Calculations on CaYbAgSi3 [Fmmm] with r2SCAN meta-GGA yield a mean Bader basin volume (Ca) of 13.9 Å³, a mean Bader basin volume (Yb) of 16.7 Å³, a mean Bader basin volume (Ag) of 24.7 Å³ and a mean Bader basin volume (Si) of 23.0 Å³.

Calculations on Ca3Sc2HfAs6 [C2/m] with r2SCAN meta-GGA yield a mean Bader basin volume (Ca) of 13.8 Å³, a mean Bader basin volume (Sc) of 11.3 Å³, a mean Bader basin volume (Hf) of 14.3 Å³ and a mean Bader basin volume (As) of 33.2 Å³.